DFT results

1. Fe2CoNi (space group R3m): HSE06 calculated VBM–CBM gap 0.00 eV
2. LaGe5 (space group Immm, orthorhombic), Sn(Ge) (10-fold site), on 1 of 20 sublattice sites: r²SCAN+SOC (remark: doubtful: it includes the strain energy of another functional's geometry) ΔE_sub -0.07 eV
3. Sb6STe8 (space group Cm, monoclinic), freestanding sheet, 2 monolayers: HSE06+D3 (remark: doubtful) CBM depth below vacuum 4.49 eV
4. Ru2AlSi (space group P4/mmm, tetragonal), (110) surface plane, 6.2 Å thick layer: LDA (remark: doubtful) average DOS within approximately ±0.2 eV of the Fermi level 0.718 states/eV per atom
5. CdGePAs (space group Cc, monoclinic), (010) surface plane, 8.2 Å thick layer: LDA CBM depth below vacuum 4.63 eV
6. InGa3BP5 (space group R3m, rhombohedral), Sn(In), on 1 of 7 sublattice sites: AM05 calculated energy gap between occupied and unoccupied states 0.000 eV
7. GaIn3AlN5 (space group Imm2, orthorhombic): HSE06 unit-cell edge length a 3.360 angstrom, cell parameter along the b axis 3.360 angstrom, c 23.86 angstrom, crystal density 6.301 g cm⁻³, ⟨d_NN⟩ 2.043 angstrom, average bond length from Ga to its 4 closest atoms 1.983 angstrom
8. Ti3Ir2Zn3 (space group P-62m, hexagonal), (10-10) surface plane, 6.0 Å thick layer: HSE06 calculated VBM–CBM gap 0.00 eV